Calculated properties

crystal  symmetry  system  functional  volume [Å³ per atom]
KCu2VO4  No. 121  spin-unpolarized  r2SCAN  12.6